First-principles data

an extra Cu atom in amorphous TiN, relaxed from the largest voids, mean over sites
functional: r2SCAN
remark: this method missed its lab check; a learned potential made the glass; the glass settled further at some sites; single hops understate the barrier to diffusion
min E_m (single hop): 1.23 eV
E_sol at the TS of the minimum-barrier hop (vs. bulk Cu): 2.47 eV

uncovered W(110) surface, reaction SiH4 → SiH3* + H* (dissociative adsorption), 1.13 nm² slab cell
functional: r2SCAN+rVV10
TS bond length of the Si–H bond that is cleaved: 1.92 Å
lower bound on ν_imag at the transition state: 382 cm⁻¹

4H phase of NdScO3, cell relaxed at zero pressure
functional: HSE06 on r2SCAN+rVV10 geometries
remark: not checked against measurements; the 4H hexagonal cell's phonons weren't tested
energy above the perovskite phase: 559.9 meV per formula unit

the aqueous half-reaction [Pt(OH)4(H2O)2] + 2 H⁺ + 2 e⁻ ⇌ [Pt(OH)2(H2O)2] + 2 H2O
functional: r2SCAN-D4/SMD//B3LYP-D4 with no outer waters
remark: the same calculation in ωB97M-V/SMD missed its lab check; the method's mean absolute error on like measurements is 0.26 V
standard reduction potential E° versus the standard hydrogen electrode: 0.75 V

gas-phase reaction Mo(CO)5 + SiH3OH → MoH(OSiH3)(CO)5, second reactant: a molecular model of a lone silanol, in its smallest model; surface modeled: silica
functional: ωB97M-V//ωB97X-D3(BJ)
remark: not checked against measurements
enthalpy of reaction at 298 K: -13.6 kJ/mol
ΔG_rxn (100 °C, 1 bar): 43.5 kJ/mol
ΔG_rxn (200 °C, 1 bar): 59.6 kJ/mol
ΔG_rxn (300 °C, 1 bar): 75.7 kJ/mol
ΔG_rxn (400 °C, 1 bar): 91.6 kJ/mol

aqueous cleavage of the Si-O bond of Si(OPO(OH)2)(OSiH3)2-OSiH3 (a cluster model of SiO2) by HF, 1 M etchant, 3 more waters treated explicitly, associative channel
functional: ωB97M-V/SMD//B3LYP-D4
remark: this method missed its lab check; the change with temperature is unreliable
Gibbs free energy of activation ΔG‡ at 80 °C for the greatest climb from the reactants or any previously reached minimum: 43.6 kJ/mol
log10 of the reaction rate per bond in 1/s from the Eyring equation at 80 °C with 1 M etchant: 6.4

acid dissociation [Pd(NH3)(H2O)3]²⁺ ⇌ [Pd(NH3)(OH)(H2O)2]⁺ + H⁺ in water
functional: ωB97M-V/SMD//B3LYP-D4 with 12 explicit outer waters
remark: this method missed its lab check; the method's mean absolute error on like measurements is 1.6 log units
pK_a at 25 °C: 1.6
standard-state reaction Gibbs free energy (25 °C): 9.2 kJ/mol

monoclinic HfO2(-111) hydroxylated to 2.3 bridged and 2.3 terminal OH groups/nm², N atom (in C2H7HfNO; bonded to 2 C and Hf, and to Hf of the surface) of the adsorbed product of the step (O)2Hf(NMe2)2* + H2O → (O)2Hf(NMe2)(OH)* + HNMe2 (earlier: Hf(NMe2)4 binds at O-H and loses NMe2 as HNMe2, then the grafted group loses NMe2 as HNMe2 to another O-H), areal coverage of 0.76 per square nanometer
functional: r2SCAN ΔSCF on r2SCAN+rVV10 geometries
remark: its lab check passed, but had no case like this; the product may have lower forms
E_B(N 1s) (adsorbate-free surface E_vac = 0, calibrated to one experimental line): 403.23 eV

noncrystalline Al2O3 having OH at an areal density of 7.2 per nm², plus the surface species produced by Ru(dmbd)(CO)3 → Ru(dmbd)(CO)2* + CO, H2 adsorbed, surface cell area 1.11 nm², p = 10 Pa
functional: transition-state theory on optB88-vdW//r2SCAN+rVV10
remark: not checked against measurements; one patch of a glass that a learned potential made; the slab has a lower form
log10 of the equilibrium fractional coverage of the molecular (non-dissociated) precursor state at 250 °C, ignoring its reactions: -6.8

InGaZnO4 (P2/m, no. 10), gallium–oxygen divacancy, Ga and Zn ordered in rows, charge 0, spin 1/2, on the O site with 2 Ga and 2 Zn at a mean 1.99 Å, about C1 symmetry, nucleus: Ga with 5 O at 1.87 to 2.17 Å, 1.88 Å from the atom with the most spin
functional: DD-PBE0 on HSE06 geometries
remark: the isotropic part lacks core polarization
A_iso(⁶⁹Ga): -95.2 MHz
axial hyperfine coupling constant b of ⁶⁹Ga (with A∥ = a + 2b): -0.79 MHz

otherwise clean Si(001)-2×1, reaction H* + H* → H2(g) (recombinative desorption) at the two atoms of one dimer (Si-H and Si-H), 2.36 nm² cell
functional: rev-vdW-DF2//r2SCAN+rVV10
remark: r2SCAN+rVV10 missed its lab check on barriers
E_a: 2.32 eV
reverse barrier height with respect to the products in their adsorbed state: 0.56 eV

GaN, pair made of a Si-for-Ga substitution and a F interstitial, lowest-energy structure taken separately for each charge
functional: HSE06
remark: not checked against measurements
ΔE_f (q = 0) at a hydrostatic volume change ΔV/V_0 = -1.5%: 40 meV
ΔE_f (q = 0) at a hydrostatic volume change ΔV/V_0 = +1.5%: -38 meV
ΔE_form (-2% biaxial strain, (001) plane, q = 0): 81 meV
ΔE_form (+2% biaxial strain, (001) plane, q = 0): -74 meV
change in defect formation energy at -1% strain under uniaxial stress along [100] for charge state 0, most favorable orientation: 11 meV
change in defect formation energy at +1% strain under uniaxial stress along [100] for charge state 0, most favorable orientation: -18 meV